Calculated properties

Nb2ZrC2 (space group Immm, orthorhombic), (100) surface plane, 6.4 Å film
functional: HSEsol
workfunction: 3.4 eV

NiIr2Zr (space group P4/mmm, tetragonal), point defect Hf_Zr, 12.5% Hf
functional: r²SCAN
cell length a: 3.929 Å
cell parameter along the c axis: 3.806 Å
mean dopant–neighbour distance over the 12 closest atoms: 2.743 Å
per-atom volume change ΔV/V0: -0.123 %

In3Sr2 (space group Fdd2, orthorhombic)
functional: PET-OMAD-S (machine-learned potential)
remark: without LO-TO splitting
ω_max(Γ): 149 1/cm

Ta2W2C3Si (space group C2/m), (010) surface, 4.6 Å film
functional: HSE12s
calculated band gap: 0.0 eV

Au2Rb4O (space group C2/m, monoclinic), (010) surface plane, 8.7 Å film
functional: r2SCAN+D3(BJ)
E_surf: 0.3 J m-2

CaLaAlS4 (space group P21/m)
functional: HSE06
formation enthalpy: -1.9 eV per atom

InAgMg2Se4 (space group Cm, monoclinic), (010) surface plane, 8.5 Å film
functional: BLYP
electron affinity χ: 3.8 eV

Pd6Y2B (space group R-3m, rhombohedral), (10-11) surface plane, 9.7 Å film
functional: r2SCAN+SOC
remark: doubtful: it includes the strain energy of another functional's geometry
E_surf: 1.3 J m-2

Ni5PtFe (space group R3m, rhombohedral)
functional: MACE-MPA-0 (machine-learned potential)
incompressibility: 203 GPa

Ag4Pt7IrZr4 (space group Immm, orthorhombic), middle pair
functional: HSE06
mean density of states in a window of roughly ±0.4 eV centred on EF: 0.309 states/eV per atom

GaAg2Mg6 (space group P-3m1, trigonal), point defect Ga_Ag^{0}, 36-atom cell, from the pure elements
functional: r2SCAN+SOC
remark: doubtful: it includes the strain energy of another functional's geometry
formation energy E_f: 0.2 eV

Ga3B2NP4 (space group R3m, rhombohedral), (11-20) surface plane, 6.9 Å film
functional: HISS+SOC
remark: doubtful: it includes the strain energy of another functional's geometry
E_surf: 0.8 J m-2

HBiSe2O6 (space group Cc, monoclinic), 2D slab, 3 layers
functional: PET-MAD-S 1.6+D3(BJ) (machine-learned potential)
energy of cleavage: 0.4 J m-2

LaPbO2Cl (space group P21/m), (001) surface, 15.8 Å film
functional: r²SCAN
ionisation energy: 5.3 eV

BeK2GeTe4 (space group I-4, tetragonal), point defect V_Ge^{0}, 32-atom cell
functional: r2SCAN+rVV10
calculated max. energy gap near EF: 1.150 eV
calculated highest occupied to lowest unoccupied eigenvalue gap: 1.150 eV

Ir5WV4 (space group P4/mmm, tetragonal), (110) surface plane, 5.8 Å film
functional: HSE06
calculated band gap: 0.0 eV